Simulation summary

Task: estimate the r²SCAN+rVV10 result for (0001)-oriented wurtzite-type AlN between Ru(0001) electrodes at zero bias (8 cation planes thick, hcp Ru strained to fit the film, abrupt single-domain model, with 1/3 N added for each outermost cation at its top interface, polarized away from the top interface) (remark: not checked against measurements).
Answer: out-of-plane polarization at the film center normalized to the bulk value 101 %

Task: estimate the PBEsol on HSE06 geometries result for the titanium-phosphorus pair (Ti_Hf–P_Si) in hafnon (HfSiO₄) (charge -2, spin 1/2, about C1 symmetry, nucleus: Ti with 7 O at 2.05 to 2.55 Å, part of the defect and with the most spin).
Answer: Voronoi atomic spin population ρ 0.896 electrons

Task: estimate the RPBE result for an ordered alloy with Zn on 1 of 16 Ru sites in Ru (P63/mmc) (neutral Ru15Zn cell of symmetry P-6m2).
Answer: average lattice parameter a referred to the host unit cell 2.737 angstrom and average lattice parameter c referred to the host unit cell 4.322 angstrom

Task: estimate the r²SCAN ΔSCF on r²SCAN+rVV10 geometries result for a C atom (bonded to H and 2 C, and to Rh of the surface; one of 6 alike) of intact adsorbed CoCp2 on bare Rh(111) (coverage 1.01 per nm²) (remark: not checked against measurements; partly dissociated, with a bond stretched by over 18%; includes a rearrangement of the slab).
Answer: XPS chemical shift of C 1s vs. C bonded to 4 H in CH₄(g) (adsorbate-free surface work function added) -1.48 eV, initial-state C 1s binding energy shift (vs. C bound to 4 H in gaseous CH₄, work function of the adsorbate-free surface added) 2.67 eV and final-state (FS) term of the C 1s CLS (ref. C bound to 4 H in CH₄ gas, adsorbate-free surface WF added) -4.15 eV

Q: What does r²SCAN give for an O atom (bonded to 3 Ga; to 4 Ga without the defect; 2.45 Å from the defect) at an O vacancy (charge 0; the missing O was bonded to 3 Ga; nearest metals Ga at 1.4 Å, Ga at 1.6 Å, Ga at 2.0 Å, Ga at 2.8 Å and Zn at 3.1 Å) in amorphous Ga-Zn mixed oxide with a molar Ga-to-Zn ratio of 5:1 (remark: not checked against measurements; a learned potential made the glass; with the core hole its sign may differ)?
A: The O 1s binding energy shift without final-state effects, relative to the O average in the defect-free film is 0.52 eV and the initial-state O 1s core-level shift (CLS) from the same atom's binding energy in the pristine structure is 0.23 eV.

Q: What does rev-vdW-DF2 give for the band of the symmetric Si-C stretch of CH3 bonded to Si (one mode per cell) at the reacting site after the step SiMe3(NMe2) → SiMe3* + NMe2* on bare (101̄0) facet of GaN (1.0 nm² surface cell) (remark: not checked against measurements; the product may have lower forms)?
A: The absolute IR intensity A per cell (E-field perpendicular to the surface) is 4.6 km/mol.

Q: What does rev-vdW-DF2 give for CH3CCHC(CH3)O adsorbed on Al-terminated Ni2Al3(10-11)?
A: The net atoms-in-molecules (AIM) charge of the adsorbate is -2.26 e, the adsorbate-induced work function change, one adsorbate per 1.21 nm² is -0.29 eV and the ω_max of the adsorbate (harmonic) is 3043 cm^-1.

Task: estimate the HSE06 on r²SCAN geometries result for an In atom (neighbours O at 2.11, 2.18, 2.21, 2.22, 2.28 and 2.39 Å; nearest metal Zn at 3.06 Å; 5.0 Å from the defect) at an O vacancy (charge +1; the missing O was bonded to 2 In, 1 Ga and 1 Zn; nearest metals Ga at 2.2 Å, Zn at 2.2 Å, In at 2.4 Å, In at 2.7 Å and In at 3.2 Å) in amorphous In-Ga-Zn-O (In:Ga:Zn = 2:1:1) (remark: a learned potential made the glass; this form is never the stable one in HSE06).
Answer: spin-up minus spin-down s-electron count in the atomic PAW sphere 0.002 electrons, p component of the local spin magnetization in the PAW sphere 0.001 electrons and l = 2 spin population in the atom's PAW augmentation sphere 0.001 electrons

Q: What does HSE06 on r²SCAN geometries give for an H atom (neighbours In at 1.89 Å (which has 5 O), In at 1.93 Å (5 O), In at 2.31 Å (5 O); nearest O at 2.53 and 2.57 Å) at an O vacancy with one H 3.7 Å away (charge +1; as H on metal; the missing O was bonded to 3 In and 1 Zn; the metals nearest to the vacant site are Zn at 1.6 Å, In at 2.1 Å, In at 2.6 Å, Zn at 3.0 Å and In at 3.0 Å) in amorphous In-Ga-Zn oxide (In:Ga:Zn = 5:1:3) (remark: such values missed their lab check, which had only other elements; a learned potential made the glass)?
A: The ²H quadrupole coupling constant C_Q is 0.040 MHz and the ηQ is 0.50.

Task: estimate the harmonic transition-state theory on rev-vdW-DF2 result for the reaction AlH3(N(CH3)3)* → AlH2(N(CH3)3)* + H* on Al/Ir-terminated IrAl(110) precovered with 9.8 F per nm² (1.02 nm² cell) (remark: this method missed its lab check on clean surfaces' barriers; the layer has a lower arrangement that the search missed; the surface itself rearranges; counts from the reactant's rearranged layer; the top may be too high, as its layer is in a higher form than the reactant's; the search may have missed a lower arrangement of the layer; may include a further rebuilding of the surface; may be too fast, as any rise to the separated fragments isn't counted).
Answer: log10 of the reactive sticking coefficient at 300 °C, neglecting site blocking by the layer 0.0

Task: estimate the r²SCAN+rVV10//rev-vdW-DF2 result for Ru(acac)2(CO)2 adsorbed on Al/Ru-terminated RuAl(110) (acac: acetylacetonate) (remark: the same calculation in rev-vdW-DF2 missed its lab check; the slab's lower magnetic state isn't used).
Answer: adsorption energy, with more negative values meaning stronger binding -3.69 eV and E_f (vs. Ru(s), CH₄(g), H₂O(g), H₂(g)) 12.51 eV

Q: What does r²SCAN give for an erbium atom occupying a magnesium lattice site in rutile MgF₂?
A: The Bader charge on Er for defect charge state q = +1 is 2.38 e.

Q: What does GGA-PBEsol give for the band of the O-C stretch of CH3 bonded to O (one mode per cell) at the reacting site after the step O-H* + SiMe3(OMe) → O-SiMe2(OMe)* + CH4 on α-cristobalite SiO₂(101) surface with 4.9 single silanol groups per nm² (1.6 nm² surface cell) (remark: not checked against measurements; the product may have lower forms)?
A: The absolute IR intensity A per cell (E-field perpendicular to the surface) is 63 km/mol.

Q: What does r²SCAN give for In on Cd's site next to a vacancy of Cd in zinc-blende CdTe (F-43m) (charge -1)?
A: The Bader charge on a single Te atom at 4.9 Å from the defect centre is -0.60 e, the Bader charge on a single Cd atom at 5.1 Å from the defect centre is 0.58 e, the average net Bader charge of 4 cadmium atoms at a distance of 6.0 Å from the defect centre is 0.58 e and the Bader charge on a single Cd atom at 6.8 Å from the defect centre is 0.59 e.

Task: estimate the RPBE on rescaled r²SCAN geometries result for a free-standing (100) slab, 3.15 nm thick, of cubic Al2 Pt1 (No. 225) (21 atomic planes, top and bottom surfaces terminated by aluminum).
Answer: density of states at the Fermi level 0.390 states/(eV atom)

Task: estimate the RPBE result for hexagonal Co (No. 194) (under hydrostatic tension).
Answer: hydrostatic tensile stress at a mean linear strain of 0.8% 4.39 GPa, hydrostatic tensile stress at a mean linear strain of 2% 9.96 GPa, hydrostatic tensile stress at a mean linear strain of 4% 17.2 GPa and hydrostatic tensile stress at a mean linear strain of 6% 22.1 GPa